With r2SCAN meta-GGA, we obtain for rhombohedral Mo3Co3Cu (#160) a net magnetization of 0.7 μB/atom.
Calculations on orthorhombic Fe2YO (#74) (-1.5% uniaxial strain parallel to [010]) with r2SCAN meta-GGA yield a net magnetization of 0.0 μB/atom.
Calculations on tetragonal GdSF (#129) with DFT (PBEsol) yield a net magnetization of 2.3 μB/atom.
With rMGGAC, we obtain for La2CrCo3P4 (P-4m2) (remark: doubtful) a net magnetization of 0.3 μB/atom.
With DFT (PBEsol), we obtain for hexagonal TaCo5 (#189) a net magnetization of 0.7 μB/atom.
With MVS, we obtain for γ-Ni2SiO4 (-1% uniaxial strain parallel to [111]) a net magnetization of 0.6 μB/atom.
Calculations on WV3O8 (Immm) with DFT (PBEsol) yield a net magnetization of 0.4 μB/atom.
Calculations on tetragonal LiMnBi (#129) with WC (remark: not the ground state) yield a net magnetization of 1.4 μB/atom.
With HSE06 hybrid DFT, we obtain for rhombohedral Mn6Si (#166) (remark: doubtful: the run may have ended in a false, metastable or unconverged electronic or spin state) a net magnetization of 3.5 μB/atom.
With DFT-LDA, we obtain for tetragonal CrN (#139) (uniaxial strain ∥ [100]: -3%, transverse dimensions constant) a net magnetization of 0.0 μB/atom.
Calculations on hexagonal Mn3Ge (#194) (+0.8% uniaxial strain parallel to [1-100]) with r2SCAN meta-GGA yield a net magnetization of 1.4 μB/atom. Experimentally, unstrained Mn3Ge (D0_22, I4/mmm) has a saturation moment per atom of 0.23 μB (298 K, composition Mn3.4Ge).
Calculations on Ru2Co3PtAl6 (P4/mmm) with TPSS yield a net magnetization of 0.0 μB/atom.